Simulation summary

With LAK, we obtain for Pb2Ag2La [I4/mmm] a near-Fermi-level density of states (DOS, window half-width ≈ 0.2 eV) of 0.251 states/eV per atom.
With OFR2, we obtain for Li8Sn [I4/mmm] (remark: doubtful: the cell isn't fully relaxed) a near-Fermi-level density of states (DOS, window half-width ≈ 0.2 eV) of 0.358 states/eV per atom.
Calculations on Zn2Os4HfGe [P4/mmm] with LDA (VWN) yield a near-Fermi-level density of states (DOS, window half-width ≈ 0.2 eV) of 0.836 states/eV per atom.
With PBEsol, we obtain for NiFeCaSi2 [I-4m2] ((001) plane strained biaxially by -3%, remaining dimensions unchanged) a near-Fermi-level density of states (DOS, window half-width ≈ 0.2 eV) of 0.448 states/eV per atom, an E_strain of 27.43 meV atom⁻¹ and an average of the two in-plane principal stresses (tension taken as positive) of -10.57 GPa.
With r2SCAN, we obtain for NiRu2Mo [P4/mmm] a near-Fermi-level density of states (DOS, window half-width ≈ 0.2 eV) of 0.616 states/eV per atom and an avg. Fermi velocity vF of 4.896 10⁵ m/s.
With PBEsol, we obtain for Mo6InSi [P4/mmm] a near-Fermi-level density of states (DOS, window half-width ≈ 0.2 eV) of 0.867 states/eV per atom, a Hill shear modulus of 60.37 GPa, an E_VRH of 166.9 GPa, a second-order elastic constant C11 of 311.9 GPa, a second-order elastic constant C12 of 189.9 GPa and a second-order elastic constant C13 of 205.6 GPa.
Calculations on Co5Ir [P-62m] with HSE06 (remark: doubtful: it relaxed to a cell whose proportions differ from the given one's by over 8%) yield a near-Fermi-level density of states (DOS, window half-width ≈ 0.2 eV) of 0.448 states/eV per atom, a spin polarization around the Fermi energy of -45.41 % and a maximum local spin moment of 2.123 μB.
With r2SCAN, we obtain for Ni2TaB4 [Immm] (under 3 GPa pressure) a near-Fermi-level density of states (DOS, window half-width ≈ 0.2 eV) of 0.365 states/eV per atom.
With r2SCAN+SOC, we obtain for Ba4Al [I4/m] (on the lattice of Ba4Ga) a near-Fermi-level density of states (DOS, window half-width ≈ 0.2 eV) of 0.856 states/eV per atom.
With HSE06, we obtain for ordered In0.6Ga0.4P [P4/mmm] a near-Fermi-level density of states (DOS, window half-width ≈ 0.2 eV) of 0.272 states/eV per atom.
With SCAN, we obtain for W3Cr2 [P4/mmm] a near-Fermi-level density of states (DOS, window half-width ≈ 0.2 eV) of 0.448 states/eV per atom.
Calculations on PtNiCoTa [F-43m] with BLYP yield a near-Fermi-level density of states (DOS, window half-width ≈ 0.2 eV) of 0.702 states/eV per atom and an avg. Fermi velocity vF of 2.950 10⁵ m/s.
With PBEsol, we obtain for Mn2GdSi2 [I4/mmm] a near-Fermi-level density of states (DOS, window half-width ≈ 0.2 eV) of 0.544 states/eV per atom, a spin polarization around the Fermi energy of -5.78 % and a maximum local spin moment of 6.766 μB.
With HSE06, we obtain for PdO2F [C2221] (biaxially strained by +1.5% in the (010) plane) a near-Fermi-level density of states (DOS, window half-width ≈ 0.2 eV) of 0.346 states/eV per atom.
With vdW-DF2, we obtain for RuAu2O5 [I4mm] a near-Fermi-level density of states (DOS, window half-width ≈ 0.2 eV) of 0.426 states/eV per atom.
With PBEsol, we obtain for ZnRu2Nb [Fm-3m] (fixed WRu2Zn cell) a near-Fermi-level density of states (DOS, window half-width ≈ 0.2 eV) of 0.845 states/eV per atom, an avg. Fermi velocity vF of 3.629 10⁵ m/s, a Hill shear modulus of 97.05 GPa, an E_VRH of 260.6 GPa, a second-order elastic constant C11 of 362.0 GPa and a second-order elastic constant C12 of 232.4 GPa.